1. amorphous In-Zn oxide (In:Zn = 2:1), nearest metal to an H on metal at an O vacancy holding one H (charge -1; with two electrons trapped on metals): LAK ΔSCF on r2SCAN geometries (remark: not checked against measurements; a learned potential made the glass; most sites may ionize in a larger cell; some sites aren't minima in HSE06; some sites include a lasting rearrangement of the glass; most sites are probably less stable than at charge +1) scatter (1σ) of the core-level In 3d binding-energy shift (over 12 sites where that is In) 0.20 eV, scatter (1σ) of the core-level Zn 2p binding-energy shift (over 8 sites where that is Zn) 0.13 eV
2. amorphous In2O3, metal atom (of those within 4 Å) whose 1s level changes most at interstitial H (charge +1): HSE06 ΔSCF on r2SCAN geometries (remark: not checked against measurements; a learned potential made the glass; some sites aren't minima in HSE06; some sites include a lasting rearrangement of the glass) scatter (1σ) of the core-level In 3d binding-energy shift (over 29 sites where that is In) 0.25 eV